DFT results

Compound	Symmetry	Case	Functional	Remark	Calculated band gap (at a rigid opening of 1.05 Å) [eV]	Calculated band gap (at a rigid opening of 1.4 Å) [eV]	Calculated band gap (at a rigid opening of 1.9 Å) [eV]	Calculated band gap (at a rigid opening of 2.6 Å) [eV]	Calculated band gap (at a rigid opening of 3.6 Å) [eV]
CeO2	Fm-3m	cleavage on the (311) plane, fluorite-type structure, cut between atomic planes 0.82 Å apart, with O outermost on both sides	r²SCAN	on a k-mesh that may miss the band edges	1.17	1.01	0.83	0.74	0.69